{"compound": "HfF4 (100)", "system": "ligand transfer F* + SiHCl(CH3)2 → Cl* + SiHF(CH3)2, which hands Cl to a top Hf atom (originally bonded to 6 F), surface unit cell of 1.52 nm²", "method": "rev-vdW-DF2//r2SCAN+rVV10", "remark": "not checked against measurements", "ΔE_min of the bound states found relative to the separated reactants [eV]": -1.09, "ΔE_rxn from the most strongly bound state found to the separated products [eV]": 0.98}
{"compound": "fluorinated (010)-oriented beta-phase Ga2O3, fluorine areal density 11.6×10¹⁴ cm⁻²", "system": "ligand transfer F* + NbCl5 → Cl* + NbFCl4, which hands Cl to a top Ga atom (originally bonded to 3 F and 2 O), surface unit cell of 1.37 nm²", "method": "r2SCAN+rVV10", "remark": "not checked against measurements; the surface is metastable, as it has a lower form", "ΔE_min of the bound states found relative to the separated reactants [eV]": -2.68}
{"compound": "amorphous GaF3", "system": "ligand transfer F* + SiCl2(CH3)2 → Cl* + SiFCl(CH3)2, which hands Cl to a top Ga atom (originally bonded to 5 F), 1.39 nm² cell", "method": "r2SCAN+rVV10", "remark": "not checked against measurements; one site of one small amorphous model", "ΔE_min of the bound states found relative to the separated reactants [eV]": -1.46, "ΔE_rxn from the most strongly bound state found to the separated products [eV]": 0.63}
{"compound": "F-terminated bixbyite In2O3(111) (3.4 F nm⁻²)", "system": "ligand transfer F* + GaCl3 → Cl* + GaFCl2, which hands Cl to a top In atom (originally bonded to 3 O and 3 F), surface unit cell of 1.78 nm²", "method": "HSE06-D3(BJ)//r2SCAN+rVV10", "remark": "not checked against measurements", "ΔE_min of the bound states found relative to the separated reactants [eV]": -2.68, "ΔE_rxn from the most strongly bound state found to the separated products [eV]": 2.53}
{"compound": "ScF3(100) at its sixfold site", "system": "ligand transfer F* + Hacac → acac* + HF, which hands acac to a top Sc atom (originally bonded to 6 F), 1.62 nm² cell", "method": "r2SCAN+rVV10", "remark": "not checked against measurements", "ΔE_min of the bound states found relative to the separated reactants [eV]": -2.22, "ΔE_rxn from the most strongly bound state found to the separated products [eV]": 1.35}
{"compound": "InF3(01-12)", "system": "ligand transfer F* + HBr → Br* + HF, which hands Br to a top In atom (originally bonded to 6 F), 1.17 nm² cell", "method": "ωB97M-V//r2SCAN+rVV10", "remark": "not checked against measurements", "ΔE_min of the bound states found relative to the separated reactants [eV]": -1.54, "ΔE_rxn from the most strongly bound state found to the separated products [eV]": 1.03}
{"compound": "fluorinated wurtzite ZnO (10-10) surface with an F coverage of 11.9 nm⁻²", "system": "ligand transfer F* + HI → I* + HF, which hands I to a top Zn atom (originally bonded to 4 F and 1 O), surface unit cell of 1.34 nm²", "method": "HSE06-D3(BJ)//r2SCAN+rVV10", "remark": "not checked against measurements; the surface is metastable, as it has a lower form", "ΔE_min of the bound states found relative to the separated reactants [eV]": -1.60, "ΔE_rxn from the most strongly bound state found to the separated products [eV]": 0.48}
{"compound": "amorphous HfO2 with 6.7 F per nm²", "system": "ligand transfer F* + HI → I* + HF, which hands I to a top Hf atom (originally bonded to 5 F and 1 O), 1.19 nm² cell", "method": "RPBE//r2SCAN+rVV10", "remark": "not checked against measurements; one patch of a glass that a learned potential made; the surface is metastable, as it has a lower form", "ΔE_min of the bound states found relative to the separated reactants [eV]": -0.01, "ΔE_rxn from the most strongly bound state found to the separated products [eV]": 0.54}